First-principles data

substitutional Cu on the Si site at the Si-terminated CoSi2(111)/Ru(0001) coincidence interface, one impurity atom per 0.86 nm², near-coincidence match of 7:13 surface cells, in-plane rotation 5.2°, misfit accommodated by straining the ruthenium 2% and 2% / DFT-PBEsol (remark: the same calculation in r2SCAN missed its lab check; an idealized interface, with no sites tried inside the Ru; the conductor would break within itself first) / Rice-Wang change in the work of separation per solute atom (negative if embrittling) (solute on the CoSi2 fracture surface): 0.23 eV
H2O* → OH* + H* on Rh(111) with 2.5 Me-amd per nm², 1.57 nm² cell, Me-amd: N,N'-dimethylacetamidinate / RPBE//rev-vdW-DF2 (remark: not checked against measurements) / reaction energy (each species adsorbed separately): 0.36 eV
amorphous In-Ga oxide (In:Ga = 3:1), O atom (neighbours Ga at 1.97 Å (which has 5 O), Ga at 2.05 Å (6 O), In at 2.33 Å (6 O), In at 2.33 Å (6 O)), defect-free, quenched sample 6 / LAK ΔSCF on r2SCAN geometries (remark: not checked against measurements; a learned potential made the glass) / core-level O 1s binding-energy shift (relative to its element's mean in the defect-free film): -0.44 eV
hafnium oxide (HfO2), Hf primary knock-on atom (PKA), monoclinic (baddeleyite), β = 99° with a < b < c, 7-coordinated by O, N = 192, T = 0 K, recoil direction d = [-0.6 -0.44 1], 25° from the direction to a bonded neighbour, 0.9 Å miss distance from the O atom 2.0 Å ahead, one trajectory, recoil energy 17.2 eV / r2SCAN molecular dynamics / number of vacant Hf sites left: 0.00 / number of vacant O sites left: 0.00 / number of atoms left out of place (interstitial, shifted or on another element's site): 1 / number of atoms that took a like atom's site: 0.00 / final distance of the struck atom from its site: 0.1 Å